a polar Pca2_1 Hf0.5Zr0.5O2(111) slab between the (0001) faces of two ruthenium electrodes shorted together (6 cation planes thick, ordered alloy, hcp Ru strained to fit the film, abrupt single-domain model, polarization counted from cubic fluorite, with 1/2 O added and 1/2 H added for each outermost cation at its top interface) was studied in LDA on r²SCAN+rVV10 geometries (remark: not checked against measurements; such voltages were far off in lab checks, mostly with the wrong sign), where its built-in voltage (top electron barrier minus bottom, at zero displacement field) equals 0.34 V.
Within r²SCAN+rVV10, a metal–ferroelectric–metal stack (P4mm PbTiO3 (001) film, IrAl (001) electrodes with Ir termination, short-circuited) (16 cation planes thick, ending in TiO2 below and PbO above, CsCl-type IrAl strained to fit the film, abrupt single-domain model) (remark: not checked against measurements; the electrode is strained by up to 8.3%; carriers spilled into the film in r2SCAN+rVV10, so barriers and fields reflect a pinned band edge, not the interface; such voltages were far off in lab checks, mostly with the wrong sign) is found to have a built-in voltage (top electron barrier minus bottom, at zero displacement field) of 0.47 V.
Within PBEsol on r²SCAN+rVV10 geometries, a polar Pca2_1 Hf0.5Zr0.5O2(001) slab between the (110) faces of two molybdenum electrodes shorted together (8 cation planes thick, ordered alloy, bcc Mo strained to fit the film, single domain, polarization counted from cubic fluorite, with Si in place of all the outermost cations at its top interface) (remark: not checked against measurements; an interface reacted; such voltages were far off in lab checks, mostly with the wrong sign) is found to have a built-in voltage (top electron barrier minus bottom, at zero displacement field) of -0.31 V.
a shorted capacitor of tetragonal (P4mm) KNbO3 (001) between Al(001) electrodes (16 cation planes thick, ending in NbO2 below and KO above, fcc Al strained to fit the film, abrupt single-domain model) was studied in LDA on r²SCAN+rVV10 geometries (remark: not checked against measurements; an electrode reconstructed; sensitive to the k-mesh; carriers spilled into the film in r2SCAN+rVV10, so barriers and fields reflect a pinned band edge, not the interface; such voltages were far off in lab checks, mostly with the wrong sign), where its built-in voltage (top electron barrier minus bottom, at zero displacement field) equals 0.21 V.
Within TASK on r²SCAN+rVV10 geometries, a shorted capacitor of wurtzite Al0.67Sc0.33N (0001) between Al(111) electrodes (8 cation planes thick, ordered alloy with zigzag chains of the rarer cation, fcc Al strained to fit the film, abrupt single-domain model, with 1/3 O added for each outermost cation at its top interface) (remark: not checked against measurements; an electrode reconstructed; such voltages were far off in lab checks, mostly with the wrong sign) is found to have a built-in voltage (top electron barrier minus bottom, at zero displacement field) of 0.45 V.
Within LDA on r²SCAN+rVV10 geometries, a PbTiO3(001) thin-film capacitor (polar tetragonal P4mm phase) with TiN(001) electrodes at zero bias (short circuit) (16 cation planes thick, ending in TiO2 below and PbO above, rock-salt TiN strained to fit the film, abrupt single-domain model) (remark: not checked against measurements; the electrode is strained by up to 8.1%; sensitive to the k-mesh; carriers spilled into the film in r2SCAN+rVV10, so barriers and fields reflect a pinned band edge, not the interface; such voltages were far off in lab checks, mostly with the wrong sign) is found to have a built-in voltage (top electron barrier minus bottom, at zero displacement field) of 0.03 V.
Within TASK on r²SCAN+rVV10 geometries, a polar Pca2_1 Hf0.5Zr0.5O2(001) slab between the (110) faces of two tungsten electrodes shorted together (8 cation planes thick, ordered alloy, bcc W strained to fit the film, abrupt single-domain model, polarization counted from cubic fluorite, with 1/2 O removed for each outermost cation at its top interface) (remark: not checked against measurements; such voltages were far off in lab checks, mostly with the wrong sign) is found to have a built-in voltage (top electron barrier minus bottom, at zero displacement field) of -0.44 V.
the short-circuited Pt/PbTiO3/Pt heterostructure (tetragonal P4mm film, all layers (001)-oriented) (17 cation planes thick, ending in PbO, fcc Pt strained to fit the film, abrupt single-domain model, with La in place of all the outermost cations at its top interface) was studied in r²SCAN+rVV10 (remark: not checked against measurements; carriers spilled into the film in r2SCAN+rVV10, so barriers and fields reflect a pinned band edge, not the interface; a band edge is near the Fermi level in r2SCAN+rVV10, so carriers may spill into the film; such voltages were far off in lab checks, mostly with the wrong sign), where its built-in voltage (top electron barrier minus bottom, at zero displacement field) equals -0.56 V.
Within RPBE on r²SCAN+rVV10 geometries, a shorted capacitor of tetragonal (P4mm) BaTiO3 (001) between SrO-ended SrRuO3(001) electrodes (17 cation planes thick, ending in TiO2, cubic perovskite SrRuO3 strained to fit the film, abrupt single-domain model, with Zr in place of all the outermost cations at its top interface) (remark: not checked against measurements; a band edge is near the Fermi level in r2SCAN+rVV10, so carriers may spill into the film; such voltages were far off in lab checks, mostly with the wrong sign) is found to have a built-in voltage (top electron barrier minus bottom, at zero displacement field) of 0.03 V.
Within RPBE on r²SCAN+rVV10 geometries, a shorted capacitor of wurtzite Al0.67Sc0.33N (0001) on Ti-ended TiN(111) and under Al(111) (8 cation planes thick, ordered alloy with zigzag chains of the rarer cation, rock-salt TiN and fcc Al strained to fit the film, abrupt single-domain model) (remark: not checked against measurements; the bottom electrode is strained by up to 5.6%; an electrode reconstructed; such voltages were far off in lab checks, mostly with the wrong sign) is found to have a built-in voltage (top electron barrier minus bottom, at zero displacement field) of -0.10 V.
a metal–ferroelectric–metal stack (P4mm BaTiO3 (001) film, CoAl (001) electrodes with Co termination, short-circuited) (16 cation planes thick, ending in TiO2 below and BaO above, CsCl-type CoAl strained to fit the film, abrupt single-domain model) was studied in RPBE on r²SCAN+rVV10 geometries (remark: not checked against measurements; carriers spilled into the film in r2SCAN+rVV10, so barriers and fields reflect a pinned band edge, not the interface; sensitive to spin; such voltages were far off in lab checks, mostly with the wrong sign), where its built-in voltage (top electron barrier minus bottom, at zero displacement field) equals -0.05 V.
Within PBEsol on r²SCAN+rVV10 geometries, the short-circuited Pd/PbTiO3/Pd heterostructure (tetragonal P4mm film, all layers (001)-oriented) (16 cation planes thick, ending in TiO2 below and PbO above, fcc Pd strained to fit the film, abrupt single-domain model) (remark: not checked against measurements; carriers spilled into the film in r2SCAN+rVV10, so barriers and fields reflect a pinned band edge, not the interface; such voltages were far off in lab checks, mostly with the wrong sign) is found to have a built-in voltage (top electron barrier minus bottom, at zero displacement field) of 0.69 V.
a BaTiO3(001) thin-film capacitor (polar tetragonal P4mm phase) with TiN(001) electrodes at zero bias (short circuit) (16 cation planes thick, ending in TiO2 below and BaO above, rock-salt TiN strained to fit the film, abrupt single-domain model) was studied in TASK on r²SCAN+rVV10 geometries (remark: not checked against measurements; the electrode is strained by up to 6.1%; carriers spilled into the film in r2SCAN+rVV10, so barriers and fields reflect a pinned band edge, not the interface; rough, as the potential in the film isn't linear; such voltages were far off in lab checks, mostly with the wrong sign), where its built-in voltage (top electron barrier minus bottom, at zero displacement field) equals -0.31 V.
a short-circuited TiN(111)/Hf0.5Zr0.5O2(001)/TiN(111) capacitor with a polar Pca2_1 film and Ti-terminated electrodes (8 cation planes thick, ordered alloy, rock-salt TiN strained to fit the film, abrupt single-domain model, polarization counted from cubic fluorite, with 1/2 O removed for each outermost cation at its top interface) was studied in r²SCAN+rVV10 (remark: not checked against measurements; such voltages were far off in lab checks, mostly with the wrong sign), where its built-in voltage (top electron barrier minus bottom, at zero displacement field) equals 0.17 V.
Within r²SCAN+rVV10, a short-circuited thin-film capacitor of (001)-oriented P4mm PbTiO3 contacted by the RuO2 planes of two SrRuO3(001) electrodes (17 cation planes thick, ending in PbO, cubic perovskite SrRuO3 strained to fit the film, abrupt single-domain model, with Sr in place of all the outermost cations at its top interface) (remark: not checked against measurements; carriers spilled into the film in r2SCAN+rVV10, so barriers and fields reflect a pinned band edge, not the interface; sensitive to spin; a band edge is near the Fermi level in r2SCAN+rVV10, so carriers may spill into the film; such voltages were far off in lab checks, mostly with the wrong sign) is found to have a built-in voltage (top electron barrier minus bottom, at zero displacement field) of -0.01 V.
Within TASK on r²SCAN+rVV10 geometries, a short-circuited metal-insulator-metal stack (metal: Pt(111), insulator: wurtzite Al0.67Sc0.33N(0001)) (8 cation planes thick, ordered alloy with zigzag chains of the rarer cation, fcc Pt strained to fit the film, abrupt single-domain model, with 1/3 N removed for each outermost cation at its top interface) (remark: not checked against measurements; such voltages were far off in lab checks, mostly with the wrong sign) is found to have a built-in voltage (top electron barrier minus bottom, at zero displacement field) of -1.13 V.
Within RPBE on r²SCAN+rVV10 geometries, a shorted capacitor of polar (Pca21) Hf0.5Zr0.5O2 (001) on Ti-ended TiN(111) and under W(110) (8 cation planes thick, ordered alloy, rock-salt TiN and bcc W strained to fit the film, abrupt single-domain model, polarization counted from cubic fluorite) (remark: not checked against measurements; such voltages were far off in lab checks, mostly with the wrong sign) is found to have a built-in voltage (top electron barrier minus bottom, at zero displacement field) of 0.74 V.
Within PBEsol on r²SCAN+rVV10 geometries, a metal–ferroelectric–metal stack (P4mm BaTiO3 (001) film, RuAl (001) electrodes with Ru termination, short-circuited) (16 cation planes thick, ending in TiO2 below and BaO above, CsCl-type RuAl strained to fit the film, abrupt single-domain model) (remark: not checked against measurements; the electrode is strained by up to 5.9%; carriers spilled into the film in r2SCAN+rVV10, so barriers and fields reflect a pinned band edge, not the interface; such voltages were far off in lab checks, mostly with the wrong sign) is found to have a built-in voltage (top electron barrier minus bottom, at zero displacement field) of -0.39 V.
a short-circuited metal-insulator-metal stack (metal: Mo(110), insulator: wurtzite Al0.67Sc0.33N(0001)) (8 cation planes thick, ordered alloy with zigzag chains of the rarer cation, bcc Mo strained to fit the film, abrupt single-domain model, with 2/3 N added for each outermost cation at its top interface) was studied in TASK on r²SCAN+rVV10 geometries (remark: not checked against measurements; an electrode reconstructed; such voltages were far off in lab checks, mostly with the wrong sign), where its built-in voltage (top electron barrier minus bottom, at zero displacement field) equals 0.55 V.
a shorted capacitor of wurtzite Al0.67Sc0.33N (0001) on Pt(111) and under Al(111) (8 cation planes thick, ordered alloy with zigzag chains of the rarer cation, fcc Pt and fcc Al strained to fit the film, abrupt single-domain model) was studied in r²SCAN+rVV10 (remark: not checked against measurements; an electrode reconstructed; such voltages were far off in lab checks, mostly with the wrong sign), where its built-in voltage (top electron barrier minus bottom, at zero displacement field) equals -0.93 V.